DFT results

[PBE0-D3(BJ)//ωB97X-D3(BJ)] gas-phase reaction CoCp(CO)2 + Si(OH)4 → Co(OSi(OH)3)(CO)2 + CpH, second reactant: a molecular model of a silanol, in a model with no Si-H; surface modeled: silica (remark: not checked against measurements; the new group bends back onto the metal, which a surface may not allow): ΔH of reaction at 298 K = 94.8 kJ mol⁻¹
[DD-PBE0] a-InGaZnO4:H_i, 168-atom cell, configuration 4, Fermi energy at the conduction band edge, ½H2 reference (remark: a learned potential made the glass; not checked against measurements; includes a lasting rearrangement of the glass): defect formation energy at the lowest-energy site (q = -1, OH beside two trapped electrons) = -0.27 eV
[LC-ωPBE-D3(BJ)/SMD//B3LYP-D4 with no outer waters] the aqueous conversion of [Ba(C2H4NO2)(H2O)8]⁺ (distorted tricapped trigonal prismatic, singlet, ligand bound by 1 carboxyl O) to [Ba(C2H4NO2)(H2O)6]⁺ (dodecahedral, singlet, ligand bound by 2 carboxyl O), balanced by liquid water; ligand, in any protonation state: glycinate (remark: not checked against measurements): standard Gibbs energy change at 25 °C = -6.1 kJ mol⁻¹
[harmonic transition-state theory on RPBE//rev-vdW-DF2] surface reaction MoCl4* + Si* → MoCl3* + SiCl* on the Si-terminated (112) surface of tetragonal MoSi2 (remark: the surface itself rearranges): base-10 logarithm of the per-site forward rate constant in s⁻¹ at 200 °C and unit coverages = 3.2, base-10 logarithm of the per-site forward rate constant in s⁻¹ at 300 °C and unit coverages = 4.7, base-10 logarithm of the per-site forward rate constant in s⁻¹ at 400 °C and unit coverages = 5.8, log10 of the reverse rate constant in s⁻¹ at 300 °C, per site at unit coverages = -9.5
[harmonic transition-state theory on r2SCAN+rVV10//rev-vdW-DF2] reaction Ru(Me-amd)* → Ru(CH3NC(CH3)NCH2)* + H* on Al-terminated RuAl(100), Me-amd: N,N'-dimethylacetamidinate (remark: the same calculation in rev-vdW-DF2 missed its lab check on barriers; the barrier may be too low, as DFT didn't follow the whole path): base-10 logarithm of the forward reaction rate constant in s⁻¹ at 200 °C = 4.2, base-10 logarithm of the forward reaction rate constant in s⁻¹ at 300 °C = 5.9, base-10 logarithm of the forward reaction rate constant in s⁻¹ at 400 °C = 7.0, log10 of the reverse rate constant in s⁻¹ at 300 °C, per site at unit coverages = 3.0
[r2SCAN+rVV10] MoO2Cl2 on fluorinated rutile TiO2(110) (5.2 terminal F and 5.2 bridging F per nm²), molecular adsorption, coverage 0.87 nm⁻² (remark: the surface is metastable, as it has a lower form): shortest Mo-F bond length between adsorbate and surface = 2.14 Å, shortest O-Ti bond length between adsorbate and surface = 1.92 Å, largest adsorption-induced change in Mo-O bond length = 0.134 Å, largest adsorption-induced change in Mo-Cl bond length = 0.043 Å
[r2SCAN+rVV10 with HSE06 band edges] 2H-MoTe2, Si_Te center, chemical potentials referenced to the elemental phases (remark: not checked against measurements): formation energy with the Fermi level at midgap = 1.64 eV, thermodynamically stable charge state at E_F = E_VBM + E_g/2 = 0.00 e
[r2SCAN] non-crystalline In–Ga–Zn oxide with [In]:[Ga]:[Zn] = 3:1:1, O atom (bonded to 4 In; 3.39 Å from the defect) at interstitial H (charge +1; as a hydroxyl; nearest metals Zn at 2.4 Å, In at 2.6 Å, Ga at 2.7 Å, In at 3.1 Å and In at 3.1 Å) (remark: such values missed their lab check; a learned potential made the glass): C_Q (e²qQ/h) of ¹⁷O = -1.91 MHz, quadrupolar asymmetry = 0.63
[DD-RSH-CAM] Al7ScN8 [#8], Mg_Al center, alloy with ordered site occupancy, 2a crystallographic site with 4 adjacent nitrogen atoms, 1.91 Å away on average (remark: a lower state may be missing; this method missed its lab check on levels): 0–0 transition energy for electron capture starting from charge state 0 = 4.66 eV, reorganization energy for electron capture by the q = 0 defect = 0.80 eV, mean phonon energy E_ph for capture of an electron by the 0 charge state = 73 meV, lower limit on the Huang–Rhys factor for electron capture by a center of charge 0 = 11.0, classical CC-diagram barrier to nonradiative electron trapping by a defect of charge 0 = 4.66 eV, emission peak energy for radiative electron capture in charge state 0 = 3.86 eV
[rev-vdW-DF2//r2SCAN+rVV10] AlMe3 adsorbed on amorphous SiO2 with 2.1 OSiMe3 and 2.1 OH per nm², molecular adsorption, coverage 0.69 nm⁻² (remark: not checked against measurements; distant slab atoms move, so it may depend on the cell's size; one small patch, and a learned potential made the glass; the surface is metastable, as it has a lower form): binding energy relative to ½ Al2Me6(g) (negative = more stable than the free dimer) = -0.49 eV
[ωB97X-D3(BJ)] the transition state of the gas-phase abstraction Ni(tmeda)Cl2 + CH3 → Ni(CH3N(CH2)CH2CH2N(CH3)CH3)Cl2 + CH4, doublet path; tmeda: tetramethylethylenediamine (remark: spin-contaminated): bond-breaking C···H distance = 1.35 Å, order of the breaking carbon-hydrogen bond from Mayer analysis = 0.44, incipient C–H bond distance = 1.51 Å, forming-bond C-H Mayer BO = 0.31
[PBEsol on HSE06 geometries] monoclinic ZrO2 [P21/c], Ti on Zr's site, charge +1, spin 1/2, about C1 symmetry, nucleus: O with 3 Zr at 2.16 to 2.24 Å and 1 Ti at 2.29 Å, 2.85 Å from the atom with the most spin (remark: a lower, rearranged state exists): isotropic ¹⁷O hyperfine constant A_iso = -0.98 MHz, anisotropic ¹⁷O hyperfine coupling constant b (A∥ = a + 2b) = -2.99 MHz, quadrupolar coupling constant χ of oxygen-17 = -1.49 MHz, Voronoi atomic spin population ρ = 0.017 electrons